DFT results

At the r2SCAN level, Ca$_{2}$FeCoO$_{6}$ [Fm-3m, no. 225] (same cell size and shape as Sr$_{2}$FeCoO$_{6}$) shows an average DOS within approximately ±0.2 eV of the Fermi level of 0.415 states/eV per atom, a spin polarization ratio near the Fermi energy of -65.57 % and a maximum local spin moment of 3.049 Bohr magnetons.

According to revTPSS, Sr2TiNbO6 [P4/mmm] has an average DOS within approximately ±0.2 eV of the Fermi level of 0.212 states/eV per atom.

According to PBEsol, IrCu$_{5}$ [R-3m, no. 166] (at 6 gigapascals) has an average DOS within approximately ±0.2 eV of the Fermi level of 0.618 states/eV per atom.

At the LDA (VWN) level, Pd$_{2}$Si$_{3}$ [P-3m1, no. 164] shows an average DOS within approximately ±0.2 eV of the Fermi level of 0.479 states/eV per atom.

According to PBEsol, K$_{2}$AgRuF$_{6}$ [Fm-3m, no. 225] has an average DOS within approximately ±0.2 eV of the Fermi level of 0.761 states/eV per atom, a spin polarization ratio near the Fermi energy of -99.99 % and a maximum local spin moment of 0.824 Bohr magnetons.

At the r2SCAN+D3(BJ) level, InGaBi2 [R3m] (on the lattice of InGaSb2) shows an average DOS within approximately ±0.2 eV of the Fermi level of 0.073 states/eV per atom.

According to PBEsol+SOC, CuGaAl [Fmmm] (+3% biaxial strain in the (001) plane) has an average DOS within approximately ±0.2 eV of the Fermi level of 0.356 states/eV per atom.

According to PBEsol, CdFe4P4S [I4/mmm] has an average DOS within approximately ±0.2 eV of the Fermi level of 0.705 states/eV per atom, a spin polarization ratio near the Fermi energy of -15.93 % and a maximum local spin moment of 0.885 Bohr magnetons.

At the PBE level, CoBN$_{2}$ [P-6m2, no. 187] (remark: doubtful: the k-mesh, or the interpolation on it, may be too coarse) shows an average DOS within approximately ±0.2 eV of the Fermi level of 0.396 states/eV per atom and a mean Fermi velocity ⟨v$_{F}$⟩ of 5.444 10⁵ m/s.

According to r2SCAN+D3(BJ), yttrium monochloride [F-43m, no. 216] (remark: doubtful: the average over energy may be far from the value at the Fermi level itself, and can even change the other way) has an average DOS within approximately ±0.2 eV of the Fermi level of 0.763 states/eV per atom.

According to LDA, a 2D sheet of Hf$_{2}$Te$_{2}$P (same cell size and shape as Ti$_{2}$Te$_{2}$P) has an average DOS within approximately ±0.2 eV of the Fermi level of 0.437 states/eV per atom.

According to PBEsol, HfMoC [P3m1, no. 156] has an average DOS within approximately ±0.2 eV of the Fermi level of 0.674 states/eV per atom, a mean Fermi velocity ⟨v$_{F}$⟩ of 2.195 10⁵ m/s, a directionally averaged bare plasma frequency of 2.455 eV, an intraband plasma frequency ω$_{p}$ (E ∥ ab) of 2.550 eV, an intraband plasma energy for polarisation parallel to the c axis of 2.253 eV and a (ρλ)_avg over directions of 18.38 10⁻¹⁶ Ω m².

According to r2SCAN+rVV10, NbWSe$_{2}$Te$_{2}$ [P3m1, no. 156] (-3% (0001) biaxial strain) has an average DOS within approximately ±0.2 eV of the Fermi level of 0.635 states/eV per atom.

At the LDA level, Hf$_{4}$TiB$_{5}$ [Immm, no. 71] shows an average DOS within approximately ±0.2 eV of the Fermi level of 0.570 states/eV per atom.

At the LAK level, HfZrTiN$_{3}$ [P3m1, no. 156] (uniaxial [0001] strain of +2%) shows an average DOS within approximately ±0.2 eV of the Fermi level of 0.335 states/eV per atom.

According to LDA, PdAg$_{3}$Au$_{2}$Sn$_{2}$ [Pm, no. 6] (+1% (010) biaxial strain, out-of-plane dimension fixed) has an average DOS within approximately ±0.2 eV of the Fermi level of 0.304 states/eV per atom.

At the WC level, rocksalt titanium(III) nitride [Fm-3m, no. 225] (+5.4% shear deformation between [110] and [001]) shows an average DOS within approximately ±0.2 eV of the Fermi level of 0.406 states/eV per atom, a mean Fermi velocity ⟨v$_{F}$⟩ of 7.174 10⁵ m/s, an energy relative to the unstrained structure of 13.82 meV/atom and a shear stress σ$_{s}$ of 8.953 GPa.

According to PBEsol, TiLi$_{2}$Al [Fm-3m, no. 225] has an average DOS within approximately ±0.2 eV of the Fermi level of 0.568 states/eV per atom, a mean Fermi velocity ⟨v$_{F}$⟩ of 3.418 10⁵ m/s, a G$_{Hill}$ of 49.27 GPa, an E$_{Hill}$ of 116.8 GPa, a second-order elastic constant C$_{11}$ of 95.69 GPa and a second-order elastic constant C$_{12}$ of 44.92 GPa.

According to PBE, PtIrNiAl [R3m, no. 160] has an average DOS within approximately ±0.2 eV of the Fermi level of 0.991 states/eV per atom.

At the rSCAN level, MoAs [P63/mmc] shows an average DOS within approximately ±0.2 eV of the Fermi level of 0.464 states/eV per atom and a mean Fermi velocity ⟨v$_{F}$⟩ of 5.511 10⁵ m/s.

At the PBE level, WReSe$_{4}$ [P-6m2, no. 187] (at 2 gigapascals) shows an average DOS within approximately ±0.2 eV of the Fermi level of 0.510 states/eV per atom.

According to r2SCAN, TiWN$_{2}$ [R-3m, no. 166] (same cell size and shape as TiNbN$_{2}$) has an average DOS within approximately ±0.2 eV of the Fermi level of 0.528 states/eV per atom and a mean Fermi velocity ⟨v$_{F}$⟩ of 5.972 10⁵ m/s.

At the revPBE level, AuCuSn2 [P-3m1] shows an average DOS within approximately ±0.2 eV of the Fermi level of 0.339 states/eV per atom and a mean Fermi velocity ⟨v$_{F}$⟩ of 11.07 10⁵ m/s.

According to MS2, Ta$_{3}$TiC$_{4}$ [Cmmm, no. 65] has an average DOS within approximately ±0.2 eV of the Fermi level of 0.305 states/eV per atom.